Simulation summary

Within PBEsol, lanthanum on the calcium site in CaCo5 [P6/mmm, hexagonal] (1 out of 6) is found to have a substitution energy of -0.64 eV.
Co2Ag3Cu3 [R-3m, rhombohedral] was studied in EAM (force field), where its bulk modulus equals 130 GPa.
Cu substituting for Co in MnCo2Al [Fm-3m] (1 in 16) was studied in PBEsol, where its lattice constant a equals 5.644 Å, its mean distance from the doped site to its 8 nearest neighbours equals 2.482 Å and its change in volume per atom equals 1.033 %.
Phosphorus on the selenium site (site 3 of 3) in WSe6ICl6 [P-1, triclinic] (1 out of 12) was studied in r2SCAN+D3(BJ)-ATM+SOC, where its density of states within about 0.4 eV of the Fermi level equals 0.427 states/eV per atom.
Ag2In2SSe3 [C2, monoclinic] was studied in r2SCAN, where its hole mass (harmonic mean over directions) equals 0.213 m_e, its shear modulus (Hill average) equals 13.84 GPa, its Young's modulus (Hill average) equals 37.90 GPa, its Poisson's ratio (Hill average) equals 0.369, its longitudinal speed of sound in a polycrystal equals 3.496 km/s and its transverse speed of sound in a polycrystal equals 1.590 km/s.
Within r2SCAN, tin on the germanium site in orthorhombic perovskite zinc metagermanate (1 out of 8) is found to have a lattice constant a of 5.110 Å, a lattice constant b of 7.384 Å, a lattice constant c of 5.028 Å, a mean distance from the doped site to its 6 nearest neighbours of 2.032 Å and a change in volume per atom of 2.408 %.
Within r2SCAN+rVV10, the neutral hydrogen interstitial in Cs3SO4F [P-43m, cubic] (36 atoms per supercell) is found to have a calculated widest gap near the Fermi level of 3.265 eV and a calculated gap between filled and empty levels of 3.265 eV.
A sheet of ZrSn2Se6 [R-3] (2 layers) was studied in HSE06+D3, where its calculated band gap equals 1.07 eV.
Within r2SCAN, a neutral calcium self-interstitial in Ca3FeN3 [P63/m, hexagonal] (28-atom host supercell, chemical potentials taken from the elemental phases) is found to have a formation energy of 0.98 eV.
The (010) surface of AgZnGaS3 [Cm] (5.7 Å film) was studied in HSE06, where its surface energy equals 0.40 J/m2.
Within r2SCAN, a (110)-oriented surface of Co6Ni3Cu [Amm2, orthorhombic] (film thickness 7.6 Å) is found to have a work function of 4.48 eV.
Within HISS, Mn8Al7As [Fd-3m, cubic] (two solute atoms far from each other) is found to have a density of states within about 0.4 eV of the Fermi level of 0.343 states/eV per atom, a spin polarisation near the Fermi level of -50.11 %, a net spin moment of the cell of 58.86 μB and a largest spin moment on one atom of 3.989 μB.